m-HfO2, chromium-on-hafnium substitution (CrHf), charge -1, spin 3/2, about C1 symmetry, nucleus: Hf with 7 O at 2.04 to 2.24 Å, 3.09 Å from the atom with the most spin; HSE06 (remark: hardly checked against measurements for such a metal; the isotropic part lacks core polarization); isotropic ¹⁷⁷Hf hyperfine coupling a 6.33 MHz; axial ¹⁷⁷Hf hyperfine coupling b (A∥ = a + 2b) 0.26 MHz